DFT results

Task: estimate the BLYP result for CdMgTe$_{2}$ in Pm.
Answer: mean atomic volume 39.3 Å³ per atom

Q: What does r²SCAN give for Mg2AgGaSe4 in I-42m (+1.12% shear strain between [100] and [001])?
A: The frequency of the lowest Γ-point optical mode (negative values denote imaginary frequencies) is 46.95 cm⁻¹, the average ε$_{∞}$ is 5.527 and the mean long-wavelength refractive index is 2.351.

Task: estimate the r²SCAN result for PdCoTi$_{2}$La in I4mm (remark: without LO-TO splitting).
Answer: highest phonon wavenumber at q = 0 (without LO–TO splitting) 269 cm⁻¹

Task: estimate the PBEsol result for SnMoHf in I4/mmm.
Answer: DOS within ~0.2 eV of E$_{F}$ 0.724 states/eV per atom

Task: estimate the HSE06 result for K2NaI2Br in Immm.
Answer: highest Γ-point phonon frequency of the simulation cell 133.0 cm⁻¹

Task: estimate the HSE06 result for Ag6TeSe6 in R-3m.
Answer: formation energy per atom -0.04 eV atom⁻¹

Q: What does PBEsol give for PbGa$_{2}$ZnN$_{4}$ in Pmm2 (remark: without LO-TO splitting)?
A: The highest phonon wavenumber at q = 0 (without LO–TO splitting) is 643 cm⁻¹.

Task: estimate the PBEsol result for La$_{3}$Ge in I4/mmm (on the lattice of La3Sn) (remark: doubtful).
Answer: intraband plasma energy for polarisation parallel to the c axis 4.218 eV